Calculated properties

## B2 Ca1 O6 Si1 (space group I-42d, No. 122)
GGA-PBE results
theoretical density: 2.79 g/cm3
E_hull (compound itself excluded from the hull): 102 meV/atom
cohesive energy per atom: 6.41 eV atom⁻¹

## tellurium (Te) (space group I4/mmm, No. 139)
GGA-PBE results
theoretical density: 6.58 g/cm3
E_hull (compound itself excluded from the hull): 128 meV/atom
cohesive energy per atom: 2.29 eV atom⁻¹
total DOS at the Fermi energy: 0.73 per eV per atom
measured: Te (P3121): cohesive energy = 46 kcal/mol (298 K); Te (hexagonal (trigonal symmetry), P3121): density = 6.24 g/cm³ (298 K)